Relaxed structures from a DFT study of Ni on Si's site at the C core of the basal 90° Shockley partial in SiC (P63mc)

They can include metastable forms and reference structures, such as a clean host or a free molecule. Learned potentials proposed many of the starting structures, and made any amorphous part.

The defect in the dipole's cell (C448NiSi447, net moment 2 μB), relaxed in r2SCAN:
896
Lattice="19.5304 -20.1947 -1.4829 17.7455 20.1947 1.5496 0 0 12.3107" pbc="T T T"
C 7.04 -2.973 -0.106
Si 5.348 -2.251 -0.116
C 19.103 -17.97 -0.038
Si 20.9 -17.345 -0.037
C 20.983 -15.45 -0.012
C 15.689 -15.426 -0.016
Si 17.462 -14.803 -0.01
Si 22.775 -14.825 -0.004
C 17.5 -12.91 0.012
C 22.814 -12.92 0.023
Si 15.737 -12.279 0.013
Si 21.041 -12.286 0.02
Si 26.388 -12.311 0.047
C 10.429 -10.417 0.022
C 15.737 -10.4 0.033
C 21.052 -10.39 0.04
Si 13.964 -9.784 0.034
Si 19.272 -9.76 0.041
C 8.652 -7.948 0.001
Si 10.424 -7.354 0.033
C 31.814 -5.316 0.026
Si 6.949 -4.844 -0.042
Si 28.18 -4.574 0.036
C 33.737 -2.812 -0.011
C 28.169 -2.601 0.001
Si 31.969 -2.15 -0.025
C 26.399 -10.394 0.053
Si 24.619 -9.746 0.05
C 13.944 -7.908 0.054
C 19.251 -7.864 0.062
C 24.616 -7.829 0.066
C 29.974 -7.824 0.052
Si 15.697 -7.262 0.062
Si 21.022 -7.23 0.067
Si 26.399 -7.176 0.067
C 10.419 -5.503 0.057
C 15.646 -5.378 0.088
C 20.967 -5.339 0.09
C 26.383 -5.255 0.082
Si 12.146 -4.823 0.089
Si 17.392 -4.729 0.093
Si 22.736 -4.692 0.097
C 17.275 -2.836 0.118
C 22.618 -2.799 0.127
Si 15.479 -2.221 0.129
Si 20.79 -2.187 0.122
Si 26.224 -2.075 0.133
C 20.573 -0.304 0.141
Si 18.766 0.322 0.132
C 12.094 -2.937 0.152
Si 10.342 -2.383 0.178
C 15.249 -0.335 0.156
Si 13.421 0.275 0.203
Si 24.044 0.37 0.197
C 25.839 -0.22 0.302
C 9.891 -0.558 0.476
C 8.307 -0.55 1.102
C 29.621 -0.195 1.301
C 4.448 -2.873 1.436
Si 7.896 -2.386 1.434
Si 2.72 -2.213 1.443
C 2.93 -0.317 1.409
Si 4.755 0.295 1.364
Si 31.411 0.385 1.423
C 4.936 2.187 1.429
Si 6.774 2.774 1.441
Si 18.244 -17.333 1.504
C 23.655 -15.468 1.531
C 18.328 -15.442 1.525
Si 14.832 -14.779 1.526
Si 20.109 -14.812 1.53
C 14.857 -12.896 1.548
Si 7.771 -7.347 1.534
C 7.786 -5.49 1.515
C 31 -2.759 1.528
Si 34.671 -2.186 1.522
Si 29.209 -2.051 1.499
C 34.88 -0.292 1.485
Si 36.684 0.333 1.497
C 31.586 2.273 1.496
Si 33.36 2.88 1.509
Si 28.165 3.019 1.524
C 6.818 4.682 1.496
C 28.178 4.867 1.54
Si 29.948 5.449 1.537
Si 10.43 10.44 1.544
C 15.802 12.31 1.529
C 21.105 12.287 1.531
Si 17.588 12.932 1.525
Si 22.878 12.892 1.531
Si 12.243 12.975 1.528
C 17.648 14.825 1.502
C 22.92 14.769 1.504
Si 14.101 15.485 1.501
Si 19.44 15.453 1.496
C 19.559 17.351 1.464
Si 17.814 17.996 1.466
C 20.151 -12.913 1.554
C 25.487 -12.942 1.578
Si 13.091 -12.275 1.55
Si 18.383 -12.284 1.555
Si 23.712 -12.293 1.568
C 13.088 -10.409 1.567
C 18.389 -10.395 1.575
C 23.725 -10.387 1.584
Si 11.314 -9.808 1.563
Si 16.614 -9.767 1.576
Si 21.942 -9.754 1.584
Si 27.292 -9.745 1.595
C 11.304 -7.946 1.573
C 16.59 -7.877 1.597
C 21.928 -7.85 1.603
C 27.297 -7.817 1.602
Si 13.057 -7.302 1.593
Si 18.352 -7.244 1.604
Si 23.706 -7.208 1.608
Si 29.08 -7.169 1.59
C 13.024 -5.428 1.623
C 18.295 -5.356 1.627
C 23.665 -5.309 1.629
C 29.093 -5.235 1.577
Si 9.548 -4.913 1.597
Si 14.756 -4.755 1.632
Si 20.053 -4.714 1.633
Si 30.925 -4.659 1.562
Si 25.445 -4.645 1.632
C 21.247 2.229 1.648
C 26.429 2.389 1.639
Si 17.699 2.837 1.643
Si 22.985 2.877 1.647
C 12.236 4.674 1.607
C 17.613 4.726 1.613
C 22.92 4.761 1.611
Si 8.625 5.291 1.564
Si 14.02 5.332 1.606
Si 19.378 5.365 1.608
Si 24.662 5.431 1.596
C 8.635 7.223 1.557
C 13.992 7.24 1.58
C 19.339 7.258 1.583
C 24.643 7.301 1.576
C 29.954 7.318 1.558
Si 12.204 7.865 1.571
Si 17.559 7.88 1.579
Si 22.869 7.896 1.578
Si 28.179 7.92 1.561
C 12.207 9.779 1.551
C 17.552 9.772 1.556
C 22.859 9.77 1.56
Si 15.778 10.408 1.551
Si 21.091 10.399 1.554
Si 26.399 10.382 1.563
C 9.561 -3.082 1.668
C 14.657 -2.861 1.668
C 19.932 -2.821 1.658
C 25.35 -2.745 1.67
Si 12.877 -2.261 1.693
Si 18.124 -2.202 1.659
Si 23.484 -2.156 1.671
C 17.916 -0.317 1.673
C 23.216 -0.278 1.722
Si 16.102 0.308 1.686
Si 21.415 0.338 1.684
C 10.509 2.093 1.657
C 15.935 2.201 1.654
Si 12.303 2.772 1.653
C 12.576 -0.377 1.772
Si 10.706 0.197 1.91
Si 26.622 0.544 1.884
Si 7.49 0.211 2.748
Si 28.832 0.547 2.805
C 5.619 -0.357 2.873
C 19.103 -17.97 3.04
Si 20.9 -17.345 3.04
Si 6.939 -4.85 3.039
C 7.013 -2.976 2.983
Si 5.336 -2.251 2.968
C 32.238 -0.264 2.975
Si 2.072 0.322 2.956
Si 34.036 0.348 3.019
C 7.683 2.11 2.969
C 2.239 2.214 2.979
C 34.205 2.238 3.045
C 29.008 2.393 3.041
Si 4.053 2.829 2.975
Si 30.767 2.942 3.043
Si 5.928 5.337 3.035
C 14.978 14.841 3.043
C 20.295 14.809 3.039
Si 22.078 15.424 3.034
Si 16.782 15.466 3.037
C 16.898 17.363 3.01
C 20.983 -15.45 3.065
C 15.689 -15.426 3.061
Si 17.462 -14.803 3.067
Si 22.775 -14.825 3.073
C 17.499 -12.909 3.09
C 22.814 -12.919 3.1
Si 15.736 -12.278 3.091
Si 21.041 -12.286 3.098
Si 26.388 -12.311 3.125
C 10.429 -10.418 3.099
C 15.737 -10.399 3.11
C 21.052 -10.39 3.118
C 26.399 -10.394 3.13
Si 13.964 -9.783 3.11
Si 19.272 -9.76 3.119
Si 24.619 -9.746 3.128
C 8.65 -7.951 3.079
C 13.944 -7.905 3.129
C 19.251 -7.864 3.139
C 24.616 -7.829 3.144
C 29.974 -7.824 3.13
Si 10.423 -7.358 3.111
Si 15.698 -7.261 3.139
Si 21.022 -7.23 3.145
Si 26.399 -7.176 3.145
C 10.416 -5.509 3.133
C 31.814 -5.316 3.104
Si 28.18 -4.575 3.114
C 33.738 -2.812 3.067
C 28.169 -2.601 3.079
Si 31.969 -2.15 3.053
Si 9.542 2.699 3.145
C 9.526 4.631 3.122
C 25.544 4.831 3.135
C 30.812 4.814 3.071
Si 11.319 5.298 3.136
Si 16.708 5.353 3.147
Si 22.029 5.382 3.145
Si 27.299 5.465 3.09
C 11.31 7.222 3.112
C 16.671 7.252 3.121
C 21.996 7.269 3.121
C 27.294 7.325 3.098
Si 9.53 7.868 3.097
Si 14.885 7.873 3.116
Si 20.22 7.884 3.118
Si 25.52 7.913 3.111
C 9.537 9.79 3.084
C 14.883 9.773 3.093
C 20.209 9.769 3.096
C 25.512 9.774 3.103
Si 13.106 10.417 3.087
Si 18.44 10.404 3.091
Si 23.74 10.388 3.096
C 13.128 12.329 3.069
C 18.461 12.3 3.068
C 23.743 12.262 3.076
Si 14.922 12.945 3.064
Si 20.238 12.92 3.065
C 15.647 -5.378 3.166
C 20.968 -5.339 3.168
C 26.383 -5.255 3.159
Si 12.143 -4.821 3.163
Si 17.393 -4.729 3.171
Si 22.737 -4.692 3.175
C 12.088 -2.935 3.214
C 17.279 -2.836 3.197
C 22.618 -2.799 3.205
Si 10.326 -2.402 3.229
Si 15.484 -2.22 3.208
Si 20.79 -2.187 3.2
Si 26.223 -2.075 3.211
C 15.253 -0.335 3.236
C 20.572 -0.304 3.219
Si 18.765 0.322 3.211
C 13.243 2.171 3.205
C 18.602 2.215 3.187
C 23.865 2.26 3.192
Si 15.017 2.818 3.188
Si 20.354 2.851 3.182
Si 25.568 2.97 3.175
C 14.934 4.71 3.152
C 20.274 4.738 3.152
Si 13.427 0.279 3.283
Si 24.044 0.37 3.275
C 25.839 -0.22 3.38
C 9.896 -0.568 3.535
C 8.309 -0.555 4.177
C 29.621 -0.195 4.379
Si 4.757 0.296 4.439
C 4.438 -2.873 4.517
Si 7.891 -2.39 4.51
Si 2.714 -2.212 4.522
C 2.93 -0.316 4.485
Si 31.411 0.385 4.5
C 4.936 2.187 4.505
Si 6.775 2.772 4.516
C 19.559 17.35 4.54
Si 17.814 17.996 4.543
C 18.007 19.892 4.518
Si 18.244 -17.334 4.581
C 23.655 -15.468 4.608
C 18.328 -15.442 4.603
Si 14.833 -14.779 4.604
Si 20.11 -14.812 4.608
C 14.857 -12.897 4.626
C 20.151 -12.913 4.632
Si 13.091 -12.275 4.627
Si 18.383 -12.284 4.633
Si 23.712 -12.293 4.645
C 13.089 -10.41 4.644
Si 11.314 -9.811 4.64
C 11.305 -7.95 4.649
Si 7.769 -7.349 4.612
C 7.783 -5.493 4.593
Si 30.926 -4.66 4.64
C 31 -2.759 4.605
Si 34.672 -2.186 4.599
Si 29.209 -2.051 4.577
C 34.88 -0.292 4.563
Si 36.683 0.333 4.574
C 31.586 2.273 4.574
Si 33.36 2.88 4.587
Si 28.165 3.019 4.602
C 6.818 4.68 4.573
C 28.178 4.867 4.617
Si 8.625 5.29 4.642
Si 29.948 5.448 4.615
C 8.635 7.222 4.635
C 29.954 7.317 4.635
Si 12.204 7.865 4.649
Si 28.18 7.92 4.638
C 12.207 9.779 4.629
C 17.552 9.771 4.634
C 22.858 9.768 4.638
Si 10.43 10.44 4.622
Si 15.778 10.408 4.628
Si 21.09 10.398 4.632
Si 26.398 10.38 4.641
C 15.802 12.31 4.606
C 21.103 12.285 4.609
Si 17.587 12.932 4.603
Si 22.875 12.889 4.609
Si 12.243 12.975 4.606
C 17.648 14.825 4.58
C 22.913 14.766 4.583
Si 14.101 15.485 4.578
Si 19.439 15.453 4.573
C 25.487 -12.942 4.655
C 18.389 -10.395 4.653
C 23.725 -10.387 4.662
Si 16.614 -9.767 4.654
Si 21.942 -9.754 4.662
Si 27.292 -9.745 4.673
C 16.589 -7.878 4.675
C 21.928 -7.85 4.681
C 27.297 -7.817 4.68
Si 13.056 -7.302 4.668
Si 18.352 -7.244 4.682
Si 23.707 -7.208 4.686
Si 29.08 -7.169 4.668
C 13.023 -5.429 4.696
C 18.295 -5.356 4.706
C 23.665 -5.309 4.707
C 29.093 -5.235 4.654
Si 9.546 -4.919 4.673
Si 14.754 -4.755 4.709
Si 20.053 -4.714 4.712
Si 25.445 -4.645 4.71
C 9.557 -3.089 4.722
C 14.653 -2.862 4.742
C 19.932 -2.821 4.737
C 25.35 -2.745 4.747
Si 18.123 -2.202 4.738
Si 23.484 -2.156 4.749
C 10.508 2.089 4.731
C 15.935 2.201 4.733
C 21.247 2.229 4.726
C 26.429 2.389 4.716
Si 12.301 2.769 4.731
Si 17.698 2.836 4.721
Si 22.985 2.877 4.724
C 12.236 4.672 4.686
C 17.613 4.726 4.691
C 22.92 4.761 4.688
Si 14.019 5.331 4.684
Si 19.378 5.365 4.686
Si 24.662 5.431 4.673
C 13.991 7.239 4.658
C 19.339 7.258 4.661
C 24.643 7.301 4.654
Si 17.558 7.88 4.657
Si 22.869 7.895 4.656
Si 12.87 -2.263 4.761
C 12.574 -0.379 4.847
C 17.916 -0.317 4.753
C 23.216 -0.278 4.8
Si 16.101 0.307 4.767
Si 21.415 0.338 4.762
Si 10.702 0.191 4.976
Si 26.622 0.544 4.961
Si 7.489 0.211 5.823
C 5.617 -0.356 5.949
Si 28.832 0.547 5.882
Si 5.333 -2.25 6.044
Si 2.071 0.322 6.032
C 7.681 2.109 6.045
C 19.103 -17.97 6.118
Si 20.9 -17.345 6.118
C 20.983 -15.45 6.143
C 15.689 -15.426 6.139
Si 17.462 -14.803 6.145
Si 6.94 -4.848 6.117
C 7.008 -2.973 6.059
C 33.738 -2.812 6.145
Si 31.969 -2.15 6.13
C 32.238 -0.264 6.053
Si 34.036 0.348 6.097
C 2.239 2.214 6.057
C 34.205 2.238 6.123
C 29.007 2.393 6.119
Si 4.053 2.829 6.052
Si 30.767 2.941 6.12
C 30.812 4.814 6.148
Si 5.928 5.337 6.112
C 13.128 12.329 6.147
C 18.46 12.3 6.146
Si 14.922 12.945 6.142
Si 20.237 12.919 6.143
C 14.978 14.841 6.121
C 20.293 14.808 6.118
Si 22.074 15.424 6.113
Si 16.782 15.465 6.115
C 16.898 17.363 6.088
Si 22.775 -14.825 6.151
C 17.5 -12.91 6.167
C 22.814 -12.92 6.178
Si 15.737 -12.279 6.168
Si 21.041 -12.286 6.176
Si 26.388 -12.312 6.202
C 10.429 -10.419 6.176
C 15.737 -10.4 6.188
C 21.052 -10.39 6.196
C 26.399 -10.394 6.208
Si 13.964 -9.784 6.187
Si 19.272 -9.761 6.197
Si 24.619 -9.746 6.205
C 8.65 -7.954 6.156
C 13.943 -7.907 6.204
C 19.25 -7.864 6.217
C 24.616 -7.829 6.221
C 29.974 -7.824 6.207
Si 10.423 -7.364 6.187
Si 15.697 -7.262 6.216
Si 21.022 -7.23 6.223
Si 26.399 -7.176 6.222
C 10.418 -5.519 6.206
C 15.645 -5.378 6.243
C 20.967 -5.339 6.246
C 26.383 -5.255 6.237
C 31.814 -5.317 6.181
Si 12.14 -4.826 6.238
Si 17.391 -4.729 6.249
Si 28.18 -4.575 6.192
C 28.169 -2.601 6.156
Si 9.54 2.69 6.221
C 9.526 4.626 6.2
C 14.933 4.708 6.229
C 20.274 4.738 6.23
C 25.544 4.831 6.213
Si 11.318 5.296 6.214
Si 16.707 5.352 6.225
Si 22.029 5.382 6.223
Si 27.3 5.465 6.167
C 11.31 7.22 6.19
C 16.67 7.251 6.199
C 21.996 7.268 6.199
C 27.294 7.325 6.176
Si 9.53 7.867 6.174
Si 14.884 7.872 6.194
Si 20.22 7.884 6.196
Si 25.52 7.912 6.188
C 9.537 9.79 6.162
C 14.883 9.772 6.171
C 20.209 9.768 6.175
C 25.512 9.773 6.181
Si 13.106 10.417 6.165
Si 18.44 10.404 6.169
Si 23.739 10.387 6.174
C 23.742 12.26 6.153
Si 22.736 -4.692 6.252
C 12.083 -2.941 6.281
C 17.272 -2.836 6.276
C 22.618 -2.799 6.283
Si 10.32 -2.406 6.285
Si 15.474 -2.221 6.286
Si 20.79 -2.187 6.278
Si 26.224 -2.075 6.289
C 15.246 -0.337 6.316
C 20.573 -0.303 6.297
Si 18.766 0.322 6.289
C 13.24 2.165 6.284
C 18.603 2.215 6.264
C 23.865 2.26 6.27
Si 15.015 2.815 6.267
Si 20.354 2.851 6.26
Si 25.568 2.97 6.253
Si 13.416 0.272 6.364
Si 24.044 0.37 6.353
C 25.839 -0.22 6.457
C 9.889 -0.571 6.601
C 8.303 -0.55 7.256
C 29.621 -0.195 7.457
Si 4.753 0.297 7.514
C 4.441 -2.873 7.597
Si 7.904 -2.384 7.583
Si 2.716 -2.212 7.601
C 2.928 -0.316 7.562
C 34.88 -0.292 7.641
Si 31.411 0.385 7.578
C 4.935 2.188 7.582
Si 6.773 2.775 7.592
C 6.817 4.682 7.649
C 19.557 17.35 7.62
Si 17.813 17.996 7.621
C 18.006 19.892 7.595
Si 18.244 -17.334 7.659
C 23.656 -15.469 7.686
C 18.328 -15.442 7.68
Si 14.833 -14.779 7.682
Si 20.11 -14.812 7.686
C 14.857 -12.897 7.704
C 20.151 -12.913 7.71
C 25.487 -12.942 7.733
Si 13.092 -12.275 7.705
Si 18.383 -12.284 7.71
Si 23.712 -12.293 7.723
C 13.089 -10.41 7.722
C 18.389 -10.395 7.731
C 23.725 -10.388 7.74
Si 11.314 -9.811 7.719
Si 16.614 -9.767 7.731
Si 21.942 -9.754 7.739
C 11.303 -7.951 7.728
Si 7.769 -7.35 7.688
Si 13.056 -7.308 7.744
Si 29.08 -7.169 7.745
C 7.784 -5.495 7.67
C 29.093 -5.235 7.732
Si 9.552 -4.92 7.744
Si 30.926 -4.66 7.717
C 9.548 -3.11 7.744
C 31 -2.759 7.683
Si 34.671 -2.186 7.677
Si 29.209 -2.051 7.654
Si 36.683 0.333 7.652
C 31.586 2.273 7.651
Si 33.36 2.88 7.664
Si 28.165 3.019 7.68
C 28.178 4.867 7.695
Si 8.625 5.289 7.719
Si 29.948 5.448 7.692
C 8.635 7.221 7.712
C 13.99 7.238 7.735
C 19.339 7.258 7.739
C 24.643 7.301 7.732
C 29.954 7.317 7.713
Si 12.203 7.864 7.727
Si 17.558 7.879 7.734
Si 22.869 7.895 7.734
Si 28.18 7.919 7.716
C 12.207 9.778 7.707
C 17.552 9.771 7.712
C 22.858 9.767 7.716
Si 10.43 10.44 7.7
Si 15.777 10.407 7.706
Si 21.09 10.398 7.71
Si 26.398 10.379 7.718
C 15.802 12.31 7.684
C 21.103 12.285 7.686
Si 17.587 12.932 7.681
Si 22.875 12.889 7.686
Si 12.243 12.975 7.683
C 17.648 14.825 7.658
C 22.913 14.766 7.661
Si 14.101 15.485 7.656
Si 19.439 15.453 7.652
Si 27.292 -9.745 7.75
C 16.588 -7.878 7.752
C 21.928 -7.85 7.759
C 27.297 -7.817 7.758
Si 18.351 -7.244 7.759
Si 23.707 -7.208 7.764
C 13.022 -5.439 7.769
C 18.294 -5.356 7.783
C 23.665 -5.309 7.784
Si 14.75 -4.758 7.787
Si 20.052 -4.714 7.789
Si 25.445 -4.645 7.787
C 14.641 -2.865 7.822
C 19.931 -2.821 7.814
C 25.35 -2.745 7.825
Si 12.839 -2.276 7.843
Si 18.121 -2.203 7.815
Si 23.485 -2.156 7.826
C 17.915 -0.317 7.83
Si 16.1 0.306 7.844
Si 21.416 0.338 7.84
C 10.501 2.074 7.813
C 15.935 2.2 7.81
C 21.247 2.23 7.804
C 26.429 2.389 7.794
Si 12.297 2.761 7.809
Si 17.698 2.836 7.799
Si 22.985 2.877 7.802
C 12.233 4.667 7.763
C 17.613 4.725 7.769
C 22.92 4.761 7.766
Si 14.017 5.329 7.761
Si 19.378 5.365 7.764
Si 24.662 5.431 7.751
C 12.557 -0.392 7.934
C 23.216 -0.278 7.878
Si 26.622 0.544 8.039
Si 10.678 0.155 8.064
Si 7.47 0.223 8.897
C 5.609 -0.354 9.025
Si 28.832 0.547 8.96
C 7.025 -2.965 9.136
Si 5.34 -2.249 9.121
C 32.238 -0.264 9.13
Si 2.072 0.322 9.111
C 7.677 2.116 9.122
C 2.24 2.214 9.135
Si 4.053 2.829 9.13
C 19.103 -17.97 9.195
Si 20.9 -17.345 9.196
C 20.983 -15.451 9.221
C 15.689 -15.426 9.217
Si 17.462 -14.803 9.223
Si 22.775 -14.825 9.229
C 17.5 -12.91 9.245
Si 15.737 -12.279 9.246
C 8.649 -7.953 9.234
Si 6.948 -4.84 9.192
C 33.737 -2.812 9.223
C 28.169 -2.601 9.234
Si 31.969 -2.15 9.208
Si 34.036 0.348 9.175
C 34.205 2.238 9.201
C 29.007 2.393 9.196
Si 30.767 2.942 9.198
C 30.812 4.814 9.226
Si 5.928 5.336 9.19
Si 27.3 5.465 9.245
C 9.537 9.79 9.239
C 14.883 9.772 9.249
Si 13.106 10.417 9.242
Si 18.44 10.404 9.247
C 13.128 12.329 9.225
C 18.461 12.3 9.224
C 23.742 12.26 9.23
Si 14.922 12.945 9.22
Si 20.238 12.92 9.221
C 14.978 14.841 9.198
C 20.294 14.809 9.196
Si 22.076 15.425 9.191
Si 16.781 15.465 9.193
C 16.898 17.363 9.166
C 22.814 -12.92 9.256
Si 21.041 -12.286 9.253
Si 26.388 -12.312 9.28
C 10.429 -10.418 9.255
C 15.737 -10.4 9.266
C 21.052 -10.39 9.273
C 26.399 -10.394 9.286
Si 13.964 -9.784 9.265
Si 19.272 -9.761 9.274
Si 24.619 -9.746 9.283
C 13.942 -7.906 9.284
C 19.25 -7.864 9.295
C 24.616 -7.829 9.299
C 29.974 -7.824 9.285
Si 10.421 -7.364 9.267
Si 15.696 -7.262 9.294
Si 21.022 -7.23 9.301
Si 26.399 -7.176 9.3
C 10.418 -5.515 9.285
C 15.643 -5.379 9.321
C 20.967 -5.339 9.323
C 26.383 -5.255 9.315
C 31.814 -5.316 9.259
Si 12.147 -4.846 9.32
Si 17.39 -4.729 9.326
Si 22.736 -4.692 9.33
Si 28.18 -4.575 9.269
Ni 10.334 -2.343 9.333
C 18.603 2.215 9.342
C 23.865 2.26 9.347
Si 9.537 2.692 9.298
Si 15.015 2.815 9.343
Si 20.355 2.851 9.337
Si 25.568 2.97 9.331
C 9.525 4.627 9.277
C 14.933 4.707 9.307
C 20.274 4.738 9.308
C 25.544 4.831 9.291
Si 11.318 5.296 9.291
Si 16.707 5.352 9.302
Si 22.029 5.382 9.301
C 11.31 7.22 9.268
C 16.67 7.251 9.277
C 21.996 7.269 9.277
C 27.295 7.325 9.254
Si 9.53 7.867 9.252
Si 14.884 7.872 9.271
Si 20.22 7.884 9.274
Si 25.52 7.912 9.266
C 20.209 9.769 9.253
C 25.512 9.772 9.259
Si 23.739 10.387 9.252
C 12.12 -3 9.384
C 17.271 -2.836 9.352
C 22.618 -2.799 9.36
Si 15.471 -2.223 9.363
Si 20.79 -2.187 9.355
Si 26.224 -2.075 9.366
C 15.245 -0.337 9.391
C 20.573 -0.303 9.375
Si 13.415 0.27 9.439
Si 18.766 0.322 9.366
Si 24.045 0.37 9.43
C 13.24 2.164 9.36
C 25.839 -0.22 9.535
C 9.788 -0.518 9.76
C 8.275 -0.515 10.345
C 29.621 -0.195 10.534
Si 7.922 -2.357 10.64
C 2.93 -0.316 10.641
Si 4.755 0.296 10.596
Si 18.244 -17.334 10.737
C 7.803 -5.473 10.746
C 4.445 -2.871 10.673
Si 2.718 -2.212 10.679
Si 29.209 -2.051 10.732
C 34.88 -0.292 10.719
Si 36.684 0.333 10.73
Si 31.411 0.385 10.656
C 4.935 2.187 10.662
C 31.586 2.273 10.729
Si 6.773 2.774 10.672
Si 33.36 2.88 10.742
C 6.818 4.681 10.728
C 17.648 14.825 10.736
C 22.92 14.77 10.739
Si 14.101 15.485 10.734
Si 19.439 15.453 10.73
C 19.558 17.351 10.698
Si 17.813 17.996 10.699
C 18.007 19.892 10.673
C 23.656 -15.469 10.764
C 18.328 -15.442 10.758
Si 14.833 -14.779 10.759
Si 20.11 -14.812 10.763
C 14.857 -12.897 10.781
C 20.151 -12.913 10.787
C 25.487 -12.942 10.811
Si 13.091 -12.275 10.783
Si 18.383 -12.284 10.788
Si 23.712 -12.293 10.801
C 13.089 -10.409 10.8
C 18.389 -10.395 10.808
C 23.725 -10.387 10.817
Si 11.314 -9.81 10.797
Si 16.614 -9.767 10.809
Si 21.942 -9.754 10.817
Si 27.291 -9.745 10.828
C 11.303 -7.949 10.807
C 16.589 -7.878 10.83
C 21.928 -7.85 10.836
C 27.297 -7.817 10.835
Si 7.779 -7.338 10.765
Si 13.057 -7.309 10.829
Si 18.352 -7.244 10.837
Si 23.707 -7.208 10.841
Si 29.08 -7.169 10.823
C 29.093 -5.235 10.81
Si 9.576 -4.893 10.82
Si 30.925 -4.659 10.795
C 31 -2.759 10.761
Si 34.671 -2.186 10.755
Si 28.165 3.019 10.757
C 12.235 4.672 10.84
C 17.613 4.726 10.846
C 22.92 4.761 10.844
C 28.178 4.867 10.773
Si 8.625 5.29 10.796
Si 14.019 5.331 10.839
Si 19.378 5.365 10.841
Si 24.662 5.431 10.829
Si 29.948 5.449 10.77
C 8.635 7.222 10.79
C 13.991 7.239 10.813
C 19.339 7.258 10.816
C 24.643 7.301 10.81
C 29.954 7.317 10.791
Si 12.204 7.865 10.804
Si 17.558 7.88 10.812
Si 22.87 7.896 10.812
Si 28.18 7.919 10.794
C 12.207 9.779 10.784
C 17.552 9.771 10.789
C 22.859 9.769 10.795
Si 10.43 10.44 10.777
Si 15.778 10.408 10.784
Si 21.092 10.399 10.788
Si 26.398 10.379 10.796
C 15.802 12.31 10.762
C 21.105 12.287 10.764
Si 17.587 12.932 10.758
Si 22.878 12.893 10.764
Si 12.243 12.975 10.761
C 13.024 -5.441 10.861
C 18.294 -5.356 10.86
C 23.665 -5.309 10.862
Si 14.751 -4.757 10.865
Si 20.052 -4.714 10.866
Si 25.445 -4.645 10.865
C 9.599 -3.037 10.924
C 14.647 -2.863 10.901
C 19.931 -2.821 10.891
C 25.35 -2.745 10.903
Si 12.848 -2.272 10.922
Si 18.121 -2.203 10.891
Si 23.485 -2.156 10.904
C 17.915 -0.317 10.906
Si 16.101 0.307 10.919
Si 21.415 0.338 10.917
C 10.506 2.09 10.889
C 15.935 2.2 10.887
C 21.247 2.23 10.881
C 26.429 2.389 10.872
Si 12.302 2.769 10.885
Si 17.698 2.836 10.876
Si 22.985 2.877 10.88
C 12.56 -0.386 11.002
C 23.216 -0.278 10.955
Si 26.622 0.544 11.117
Si 10.7 0.189 11.164
Si 7.472 0.219 11.99
Si 28.832 0.547 12.038
C 5.614 -0.356 12.109
C 32.238 -0.264 12.208
Si 2.072 0.322 12.189
C 7.679 2.114 12.205
C 2.24 2.214 12.213
Si 4.053 2.829 12.209
C 16.898 17.363 12.244
Si 34.036 0.348 12.252
C 34.205 2.238 12.279
C 29.007 2.393 12.274
Si 30.766 2.942 12.276
C 30.812 4.815 12.304
Si 5.928 5.337 12.268
Si 27.299 5.465 12.323
C 11.31 7.221 12.345
C 27.294 7.325 12.332
Si 9.53 7.868 12.329
Si 14.885 7.873 12.349
Si 25.52 7.913 12.344
C 9.537 9.79 12.317
C 14.883 9.773 12.326
C 20.209 9.769 12.33
C 25.513 9.774 12.337
Si 13.106 10.417 12.32
Si 18.44 10.405 12.324
Si 23.742 10.391 12.329
C 13.128 12.329 12.302
C 18.461 12.301 12.301
C 23.749 12.268 12.308
Si 14.922 12.945 12.297
Si 20.239 12.921 12.298
C 14.978 14.841 12.276
C 20.296 14.81 12.273
Si 22.078 15.426 12.268
Si 16.782 15.466 12.27
C 13.242 2.168 12.436
C 18.603 2.215 12.419
C 23.865 2.26 12.425
Si 9.539 2.697 12.38
Si 15.017 2.817 12.42
Si 20.355 2.851 12.415
Si 25.568 2.97 12.409
C 9.526 4.63 12.355
C 14.934 4.709 12.384
C 20.274 4.738 12.385
C 25.544 4.831 12.369
Si 11.319 5.298 12.369
Si 16.708 5.353 12.38
Si 22.029 5.382 12.379
C 16.671 7.252 12.354
C 21.996 7.269 12.354
Si 20.22 7.885 12.351
C 18.007 19.892 13.751
